Calculated properties

compound, symmetry, theory, calculated min. direct gap [eV]
GaBNP, P3m1, r2SCANh, 1.350